First-principles data

Compound & Symmetry & System & Functional & Remark & Result \\
\hline
Hf4Bi7Sb & I-42m & - & OFR2 & doubtful & density of states within about 0.4 eV of the Fermi energy 0.352 states/eV per atom \\
Ti6CuZn & P4/mmm & neutral interstitial N, relative to the pure elements, supercell of 32 atoms & DFT (r2SCAN) & - & E_f -2.80 eV \\